{"compound": "melt-quenched amorphous Te0.6Se0.23Ge0.11Ag0.06", "method": "r²SCAN with HSE06's shift", "remark": "a learned potential made the glass", "refractive index at 1550 nm": 4.293}
{"compound": "melt-quenched amorphous Te0.42As0.31Ge0.27", "method": "r²SCAN with HSE06's shift", "remark": "a learned potential made the glass", "refractive index at 1550 nm": 4.178}
{"compound": "amorphous Sb48Te27Se15S10", "method": "r²SCAN with HSE06's shift", "remark": "a learned potential made the glass", "refractive index at 1550 nm": 4.566}
{"compound": "melt-quenched amorphous S0.49Sb0.27Ge0.12Se0.12", "method": "r²SCAN with HSE06's shift", "remark": "a learned potential made the glass", "refractive index at 1550 nm": 2.594}
{"compound": "melt-quenched amorphous Ge0.5S0.21As0.17Se0.12", "method": "r²SCAN with HSE06's shift", "remark": "a learned potential made the glass", "refractive index at 1550 nm": 3.987}
{"compound": "amorphous Sb37Ge29Se34", "method": "r²SCAN with HSE06's shift", "remark": "a learned potential made the glass", "refractive index at 1550 nm": 4.579}
{"compound": "melt-quenched amorphous Se0.39Ge0.32Te0.29", "method": "r²SCAN with HSE06's shift", "remark": "a learned potential made the glass", "refractive index at 1550 nm": 3.130}
{"compound": "amorphous Ge34Se66", "method": "r²SCAN with HSE06's shift", "remark": "a learned potential made the glass", "refractive index at 1550 nm": 2.530}
{"compound": "amorphous Ge41Sb13Te25S21", "method": "r²SCAN with HSE06's shift", "remark": "a learned potential made the glass", "refractive index at 1550 nm": 4.205}